RhSnPb in Ima2, No. 46 by CHGNet 0.3.0 (machine-learned potential) -> E_mix (ref. RhSn2 and RhPb2, both I4/mcm) -31.93 meV/atom